| Compound | Symmetry | System | Theory | Remark | Surface energy [J/m2] |
|---|---|---|---|---|---|
| indium oxyhydroxide | Pmn2_1 | (120) facet | r2SCAN | - | 1.04 |
| SrLaScHfO6 | Pc | (010) facet | r2SCAN | - | 1.30 |
| BeB2O4 | I-42d | (101) facet | r2SCAN | - | 0.88 |
| Ni2IrGa3 | P-3m1 | (10-13) facet, ISPIN = 1 | r2SCAN | - | 1.18 |
| LaMoN3 | C2/c | (010) facet | r2SCAN | - | 0.95 |
| Na7CuMo4O16 | P2/m | (001) facet | r2SCAN | - | 0.32 |
| LiSrBiMoO6 | P2_1/m | (012) facet | r2SCAN | - | 0.45 |
| HfGaAlGe | I-4m2 | (114) surface | r2SCAN | - | 1.06 |
| pyrochlore Hg2Ta2O7 | - | (111) facet | r2SCAN+rVV10 | may be polar | 1.46 |
| Na3Ti8N12 | P-3m1 | (0001) facet | r2SCAN | - | 0.91 |
| Hf3SnN2 | P63/mmc | (0001) surface | r2SCAN | - | 1.61 |
| zirconium nickel tin | Pnma | (210) facet | r2SCAN | - | 1.50 |
| molybdenum tetraboride | R-3m | (10-17) facet | r2SCAN+rVV10 | - | 2.91 |
| BiCdO2Br | Amm2 | (001) facet | r2SCAN+D4 | may be polar | 0.83 |
| BaSr2GeO5 | I4/mcm | (101) facet | r2SCAN | - | 0.93 |
| Ba2MnO3 | C2/c | (10-1) facet | r2SCAN+U | - | 0.62 |
| CuAlSi2P4 | I-4 | (100) surface | r2SCAN+rVV10 | - | 1.47 |
| Li2MgGeSe4 | Pmn2_1 | (120) facet | r2SCAN+rVV10 | - | 0.39 |
| SrCu2SiSe4 | I222 | (010) surface | r2SCAN | - | 0.24 |
| Sr3SiO5 | P4/ncc | (100) surface | r2SCAN+rVV10 | - | 1.21 |
| Cu3Au-type Zr3In | - | (211) facet | r2SCAN | - | 1.83 |
| Ga4As2O9 | Cccm | (100) facet | r2SCAN | - | 0.84 |
| Li2HgZn2SnS6 | P-4 | (103) facet | r2SCAN | - | 0.46 |
| InAlO3 | Pna2_1 | (021) facet | r2SCAN | may be polar | 1.52 |